* tetragonal Co₄PdIn₅ [P4/mmm, tetragonal]: r²SCAN+SOC m_orb(Pd) for M ∥ a 0.003 Bohr magnetons, local orbital moment on Pd for spin quantisation along the c axis -0.002 Bohr magnetons